| Formula | Case | Functional | min. Cu-Ir interatomic distance, d_min [Å] | Bader partial charge on the Cu solute [e] | Solute-induced expansion normal to the boundary (relative to the clean boundary) [Å] |
|---|---|---|---|---|---|
| Cu at the Σ3(112)[1-10] symmetric tilt GB in fcc Ir | substitutional at Ir site, 2.76 solute atoms/nm² | r²SCAN | 2.66 | 0.40 | -0.04 |